Calculated properties

| Crystal | Space group | Case | Method | Remark | Result |
|---|---|---|---|---|---|
| Sn$_{3}$Ga$_{3}$Au$_{4}$ | P3m1, No. 156 | neutral vacancy on the Sn sublattice (site 3 of 3), pure-element reservoirs, 40-atom supercell | r²SCAN+SOC | doubtful: it includes the strain energy of another functional's geometry | formation enthalpy 0.80 eV |
| Ti$_{5}$C$_{3}$P$_{2}$ | R$\bar{3}$m, No. 166 | neutral H at an interstitial site, 40-atom simulation cell | r²SCAN | - | DOS within ~0.4 eV of E$_{F}$ 0.357 states/eV per atom |
| AlGa$_{2}$InAs$_{4}$ | I$\bar{4}$, No. 82 | - | GGA-PBEsol | - | computed largest gap near E$_{F}$ 0.551 eV; computed energy separation between the highest filled and lowest empty states 0.551 eV |
| SrS$_{2}$O$_{6}$ | R3, No. 146 | nanosheet, 3 ML | GGA-PBEsol | doubtful | ionization potential (IP) 8.14 eV |
| GaCo$_{8}$ | I4/mmm, No. 139 | substitutional Zn impurity at the Co site (next to 11 Co and 1 Ga), doped with 6.25% zinc | GGA-PBEsol | - | unit-cell edge length a 7.469 Å; c lattice constant 3.476 Å; doped-site bond distance d$_{avg}$, averaged over the 12 nearest neighbours 2.495 Å; volumetric strain based on volume per atom 1.096 % |
| SnNbY | P4/nmm, No. 129 | neutral Y self-interstitial, 24-atom simulation cell | r²SCAN | - | maximum atomic displacement in the host lattice 0.344 Å |
| AgEuP | P6$_{3}$/mmc, No. 194 | substitutional Sb impurity at the P site, 1/8 substitution | HSE | doubtful: it includes the strain energy of another functional's geometry | ΔE$_{sub}$ 0.27 eV |
| Ga$_{7}$PAs$_{6}$ | Cm, No. 8 | neutral vacancy on the Ga sublattice (site 6 of 7), pure-element reservoirs, 42-atom supercell | GGA-PBEsol | doubtful | formation enthalpy 2.99 eV |
| Al$_{5}$In$_{3}$N$_{6}$P$_{2}$ | P3m1, No. 156 | neutral In self-interstitial, 64-atom simulation cell | optB88-vdW | - | DOS within ~0.4 eV of E$_{F}$ 0.060 states/eV per atom |
| Ga$_{4}$CaO$_{7}$ | C2/c, No. 15 | substitutional C impurity at the O site (site 1 of 4), 1/14 substitution | r²SCAN | - | ΔE$_{sub}$ 7.60 eV |
| ZnCu$_{2}$GeTe$_{2}$Se$_{2}$ | Fmm2, No. 42 | - | vdW-DF3-opt2 | doubtful: it includes the strain energy of another functional's geometry | excess enthalpy over a mechanical mixture of I$\bar{4}$2m Cu$_{2}$ZnGeTe$_{4}$ and I$\bar{4}$2m Cu$_{2}$ZnGeSe$_{4}$ 19.92 meV/atom |
| Ga$_{2}$ZnTi$_{5}$ | C2/m, No. 12 | - | r²SCAN+D3(BJ) | - | DOS within ~0.4 eV of E$_{F}$ 0.884 states/eV per atom |
| Zr3Nb3Au2 | R32 | - | HSE | doubtful: it includes the strain energy of another functional's geometry | excess enthalpy over a mechanical mixture of Pm$\bar{3}$n Nb$_{3}$Au and Pm$\bar{3}$n Zr$_{3}$Au -22.64 meV/atom |
| AlGa$_{2}$Pd$_{4}$Ca | R$\bar{3}$m, No. 166 | neutral vacancy on the Ga sublattice, pure-element reservoirs, 32-atom supercell | SevenNet-0 (machine-learned potential) | - | formation enthalpy 1.73 eV |
| InScS$_{2}$ | P6$_{3}$/mmc, No. 194 | substitutional Sb impurity at the S site, 1/16 substitution | r²SCAN+D3(BJ) | doubtful: the cells may differ in a second way, such as a distortion that only some of them made, so their differences needn't come from the stated change | ΔE$_{sub}$ 3.00 eV |
| (110) Ag$_{2}$BaSiSe$_{2}$Te$_{2}$ surface | Fmm2, No. 42 | 3.6 Å thick | HSE | - | computed energy band gap 2.48 eV |
| Ru | - | - | OFR2 | - | DOS within ~0.4 eV of E$_{F}$ 0.827 states/eV per atom |
| MgZnGeO4 | Imma | - | SevenNet-l3i5 (machine-learned potential) | - | Hill shear modulus 75.57 GPa; Young's modulus E in the Hill approximation 196.1 GPa; highest Gamma-point phonon wavenumber of the calculated cell 700.9 1/cm; excess enthalpy over a mechanical mixture of Fd$\bar{3}$m Mg$_{2}$GeO$_{4}$ and Fd$\bar{3}$m Zn$_{2}$GeO$_{4}$ -2.303 meV/atom; polycrystalline Poisson's ratio ν (Hill average) 0.297; longitudinal wave speed c$_{L}$ in a polycrystal 7.196 km s⁻¹ |
| GeSi$_{3}$ | Cmcm, No. 63 | +2.4% biaxial strain in the (010) plane | GFN1-xTB (tight binding) | - | computed largest gap near E$_{F}$ 0.224 eV; computed energy separation between the highest filled and lowest empty states 0.224 eV |
| (110) Al$_{4}$GaN$_{5}$ surface | I4/m, No. 87 | 18.3 Å thick | r²SCAN+D4 | - | ionization potential (IP) 5.30 eV |
| Cu$_{4}$Ge$_{2}$S$_{2}$TeSe$_{3}$ | P1, No. 1 | - | r²SCAN | - | average distance from Te to its 4 nearest neighbors 2.545 Å |
| Rb2MgSnTe4 | I-42m | - | GGA-PBEsol | doubtful | total (electronic + ionic) dielectric constant 10.3 |
| (010) Zn$_{6}$HfSc$_{5}$ surface | Cmmm, No. 65 | 14.0 Å thick | mBEEF | doubtful: it includes the strain energy of another functional's geometry | E$_{surf}$ 1.40 J/m² |
| AgMg$_{3}$Sr$_{4}$ | P4/mmm, No. 123 | - | GGA-PBEsol | - | wavenumber of the lowest-lying optical phonon at the Brillouin zone centre (negative if imaginary) 45.52 1/cm |
| Al$_{3}$NiCoIr | Amm2, No. 38 | neutral vacancy on the Co sublattice, 24-atom simulation cell | r²SCAN | - | DOS within ~0.4 eV of E$_{F}$ 0.304 states/eV per atom; degree of spin polarisation around E$_{F}$ 17.78 %; net spin magnetization integrated over the cell 2.583 μ_B; largest local spin magnetic moment μ$_{spin}$ 1.001 μ_B |
| UZrS$_{2}$Se$_{2}$ | Pmn2$_{1}$, No. 31 | - | HSE12s | - | magnetic moment per atom 0.33 Bohr magnetons per atom |
| Al$_{5}$Ni$_{2}$PtCo$_{2}$ | P4mm, No. 99 | neutral Al-on-Ni antisite defect (site 1 of 2), 40-atom simulation cell | LDA | - | DOS within ~0.4 eV of E$_{F}$ 0.452 states/eV per atom |
| NiCa$_{4}$ | R$\bar{3}$m, No. 166 | substitutional Cu impurity at the Ni site, 1/7 substitution | GGA-PBEsol | - | DOS within ~0.4 eV of E$_{F}$ 0.727 states/eV per atom |
| LaRhPdP2 | P4/nmm | - | r²SCAN | - | average volume per atom 17.5 Å3/atom |
| Bi$_{2}$CaBaLi$_{2}$ | C2/m, No. 12 | - | PET-OMat-S (machine-learned potential) | - | Hill shear modulus 22.96 GPa; Young's modulus E in the Hill approximation 54.37 GPa; polycrystalline Poisson's ratio ν (Hill average) 0.184; longitudinal wave speed c$_{L}$ in a polycrystal 3.241 km s⁻¹; transverse acoustic velocity v$_{T}$ in polycrystalline form 2.017 km s⁻¹; Debye temperature derived from elastic moduli 213.3 K |
| Rb2LiCrI6 | - | (10-10) film, about 14 Å thick (on the ordered crystal's own axes), with Cl for the outermost I | GGA-PBEsol | - | magnetic moment per atom 0.30 Bohr magnetons per atom |
| (100) GaIr$_{2}$YSi surface | P4/nmm, No. 129 | 8.1 Å thick | r²SCAN+SOC | - | electron work function 4.21 eV |